A defect pair of a N substitutional on O and a Mg substitutional on Zr in monoclinic zirconium oxide in P2₁/c (charge 0, spin 1/2, on the O site with 3 Zr at a mean 2.09 Å, about C1 symmetry, nucleus: O with 1 N at 1.37 Å, 1 Mg at 2.16 Å and 1 Zr at 2.22 Å, 1.37 Å from the atom with the most spin) was studied in r2SCAN on HSE06 geometries (remark: in a test radical the isotropic part was over 25% off the all-electron value), where its ¹⁷O A_iso equals -31.4 MHz and its electron–nuclear dipolar coupling constant T for ¹⁷O (A∥ = A_iso + 2T) equals -32.7 MHz.
A defect pair of a Nb substitutional on Hf and an In substitutional on Hf in m-hafnium dioxide (charge +1, spin 1/2, about C1 symmetry, nucleus: O with 3 Hf at 2.04 to 2.15 Å, 2.73 Å from the atom with the most spin) was studied in DD-PBE0 on HSE06 geometries, where its ¹⁷O A_iso equals -9.48 MHz, its electron–nuclear dipolar coupling constant T for ¹⁷O (A∥ = A_iso + 2T) equals -10.9 MHz, its ¹⁷O CQ equals -1.42 MHz and its spin-up minus spin-down electron count in the atom's Voronoi cell equals 0.063 electrons.
A defect pair of a Zn substitutional on Al and a N substitutional on O in alpha-aluminium oxide (charge +1, spin 1/2, about C1 symmetry, nucleus: O with 1 N at 1.42 Å, 1 Zn at 1.97 Å and 2 Al at 1.99 to 2.16 Å, 1.42 Å from the atom with the most spin) was studied in DD-PBE0 on HSE06 geometries (remark: this charge is never the stable one), where its ¹⁷O A_iso equals -15.9 MHz, its electron–nuclear dipolar coupling constant T for ¹⁷O (A∥ = A_iso + 2T) equals -22.9 MHz, its ¹⁷O CQ equals -12.7 MHz and its spin-up minus spin-down electron count in the atom's Voronoi cell equals 0.109 electrons.